Simulation summary

β-In₂S₃ | DFT-LDA | a-axis lattice constant 7.567 Å | cell length c 32.21 Å | crystallographic density D_x 4.694 g/cm3 | average nearest-neighbor distance 2.494 Å | d_min(In–first shell) 2.456 Å | longest center-to-vertex distance in the In coordination polyhedron 2.669 Å; vs measured: a = 10.72 Å (β), density = 4.63 g/cm³ (β, 300 K)
Ba2LaAg3O6 (P4/mmm) | GGA-PBEsol | a-axis lattice constant 4.093 Å | cell length c 12.35 Å | crystallographic density D_x 6.689 g/cm3 | average nearest-neighbor distance 2.229 Å | d_min(Ba–first shell) 2.932 Å | longest center-to-vertex distance in the Ba coordination polyhedron 2.992 Å
NbWS4, sheet, -1% uniaxial strain in its plane, at right angles to a shortest lattice vector | GGA-PBEsol | a-axis lattice constant 3.241 Å | b 5.555 Å | average nearest-neighbor distance 2.408 Å | distance between the outermost atomic planes 3.140 Å | d_min(Nb–first shell) 2.437 Å | longest center-to-vertex distance in the Nb coordination polyhedron 2.452 Å
monoclinic ZrPt₃Si₂Ge₂ (Pm) | r²SCAN | a-axis lattice constant 5.780 Å | b 3.749 Å | cell length c 6.296 Å | crystallographic density D_x 10.69 g/cm3 | average nearest-neighbor distance 2.486 Å | β angle of the conventional unit cell 91.08 °
rhombohedral ordered Ge₀.₁Si₀.₉ (R3m) | GGA-PBEsol | a-axis lattice constant 3.859 Å | cell length c 47.22 Å | crystallographic density D_x 2.662 g/cm3 | average nearest-neighbor distance 2.356 Å | d_min(Ge–first shell) 2.376 Å | longest center-to-vertex distance in the Ge coordination polyhedron 2.399 Å
monoclinic Y₂ScGaAlN₅ (Cm), -0.75% uniaxial strain parallel to [100] | GGA-PBEsol | a-axis lattice constant 10.33 Å | b 3.192 Å | cell length c 7.947 Å | crystallographic density D_x 5.540 g/cm3 | average nearest-neighbor distance 2.106 Å | d_min(Ga–first shell) 1.971 Å
tetragonal CuO (P4₂/mmc) | GGA-PBE | a-axis lattice constant 2.952 Å | cell length c 5.161 Å | crystallographic density D_x 5.873 g/cm3 | average nearest-neighbor distance 1.960 Å | d_min(O–first shell) 1.960 Å | longest center-to-vertex distance in the O coordination polyhedron 1.960 Å; vs measured: CuO (tenorite, C2/c): density = 6450 kg/m³
hexagonal CoPd (P-6m2) | GGA-PBEsol | a-axis lattice constant 2.651 Å | cell length c 4.208 Å | crystallographic density D_x 10.72 g/cm3 | average nearest-neighbor distance 2.602 Å